Simulation summary

decomposition of surface-bound CF₂C(O)O to surface-bound CFC(O)O and fluorine adatom on Ru(0001) | RPBE//rev-vdW-DF2 | energy barrier for the surface reaction from the adsorbed initial state: 0.53 eV
cyclo[C(CC)CHCHCHCH](ads) → CHCHCHCHCCC(ads) on Mo(110) | rev-vdW-DF2 (remark: this method missed its lab check) | energy barrier for the surface reaction from the adsorbed initial state: 0.93 eV